Calculations on neutral antisite arsenic on the antimony sublattice in tetragonal ordered Ga₀.₂Al₀.₈As₀.₆Sb₀.₄ (I4̄m2) (30-atom host supercell) with HSE06 yield a mean radial shift ⟨Δr⟩ of the defect's first neighbours (negative if inward) of -0.138 Å and a greatest distance moved by any host atom of 0.139 Å.

Calculations on ZrFe3Ge2 (P63/mmc) with PBEsol yield a density of states N(E) averaged over approximately EF ± 0.4 eV of 0.626 states/eV per atom, a DOS spin polarization near EF of -7.33 % and a largest atomic spin magnetic moment of 2.580 μ_B.

With PBEsol, we obtain for a neutral Pd vacancy (next to 2 Mg, 8 Pd and 2 W) in MgWPd6 (P4/mmm) (32-atom cell, from the pure elements) a defect formation enthalpy ΔHf of 2.21 eV.

With HSE06, we obtain for a neutral Cd-on-Mg antisite in MgCd5S6 (P3m1) (48-atom cell, from the pure elements) (remark: doubtful: it includes the strain energy of another functional's geometry) a defect formation enthalpy ΔHf of 1.55 eV.

With r²SCAN+D3(BJ), we obtain for triclinic GeSSe₃Zr (P1) a density of states N(E) averaged over approximately EF ± 0.4 eV of 0.150 states/eV per atom.

With HSE12s, we obtain for the (110) tetragonal CoLaPdSb₂ surface (P4/nmm) (4.5 Å thick) a work function Φ of 4.00 eV.

Calculations on tetragonal Au₄GeSr₅ (P4/mmm) with MACE-MPA-0 (machine-learned potential) yield a volume per atom of 28.7 Å³ per atom.

Calculations on orthorhombic CuNi₂Ti (Pmmn) with r²SCAN+rVV10 yield a density of states N(E) averaged over approximately EF ± 0.2 eV of 0.511 states/eV per atom.

Calculations on the (100) triclinic Cr₅NiS₈ surface (P1̄) (10.1 Å thick) with r2SCAN (remark: not the ground state; doubtful) yield a surface formation energy of 0.52 J/m^2.

With HSE06, we obtain for the (100) monoclinic CdCl₄K₂ surface (C2/m) (5.7 Å thick) a calculated smallest valence-to-conduction band gap at the same k-point of 5.080 eV.

With r²SCAN+SOC, we obtain for the (110) tetragonal ordered Ta₀.₅Nb₀.₅W surface (P4/mmm) (4.5 Å thick) a work function Φ of 4.63 eV.

With HSE06+D3(BJ), we obtain for WReSe4 (Pmmn) a density of states N(E) averaged over approximately EF ± 0.4 eV of 0.305 states/eV per atom.

With PBEsol, we obtain for the (100) tetragonal GaNi₃Pt₄ surface (I4/mmm) (9.6 Å thick) a total magnetic moment per atom of 0.30 μ_B/atom.

With LDA, we obtain for monoclinic AsS₄SeZr₄ (Cm) (remark: doubtful: it includes the strain energy of another functional's geometry) an enthalpy of mixing ΔH_mix from the C2/m end members Zr₄AsSe₅ and Zr₄AsS₅ of -8.552 meV/atom.

With WC, we obtain for the (100) surface of Nb3MoCN2 (Immm) (8.7 Å film) a density of states N(E) averaged over approximately EF ± 0.2 eV of 0.511 states/eV per atom.

With revTPSS, we obtain for V substituting for Ti (site 2 of 2) in TiSiC2 (R3m) (1 in 8) (remark: doubtful) a total magnetization of the cell of 0.263 μ_B and a largest atomic spin magnetic moment of 0.039 μ_B.